Within OFR2, WPt5 [P-62m, #189] (+1% uniaxial strain along [1-100]) is found to have a volume of 15.2 Å³ per atom.